compound & symmetry & system & theory & remark & E$_{surf}$ [J/m^2] \\
\hline
Hf$_{5}$Sn$_{3}$ & P6$_{3}$/mcm, hexagonal & (11$\bar{2}$2) slab & r2SCAN & - & 1.58 \\
Cu6ZnFe2Ge3S12 & I-4 & (105) surface & r2SCAN & may be polar & 0.59 \\
O$_{7}$Rb$_{2}$Sc$_{4}$ & P$\bar{3}$1m, trigonal & (10$\bar{1}$0) slab & r2SCAN & - & 0.93 \\
Cu$_{2}$O$_{7}$Sr$_{4}$ & P2$_{1}$/c, monoclinic & (10$\bar{4}$) slab & r2SCAN+U & - & 0.90 \\
NiTi$_{2}$ & Fd$\bar{3}$m, cubic & (100) slab & r2SCAN & - & 2.14 \\
Bi$_{4}$LiNb$_{3}$O$_{14}$ & C2/c, monoclinic & (001) slab & r2SCAN+rVV10 & - & 0.94 \\
ErNiRh2B & P4/mmm & (100) surface, no spin & r2SCAN & - & 2.19 \\
BiInS$_{2}$ & P2$_{1}$/m, monoclinic & (101) slab & r2SCAN+rVV10 & - & 0.57 \\
GdNi$_{3}$ & R$\bar{3}$m, rhombohedral & (0001) slab & r2SCAN & - & 1.55 \\
Sr3Mg7Ga4 & Immm & (001) surface & r2SCAN & - & 0.82 \\
AlF$_{3}$H$_{2}$Rb$_{2}$ & Cmmm, orthorhombic & (021) slab & r2SCAN & - & 0.30 \\
AlB$_{2}$LuO$_{6}$ & R$\bar{3}$, rhombohedral & (10$\bar{1}$4) slab & r2SCAN & - & 0.97 \\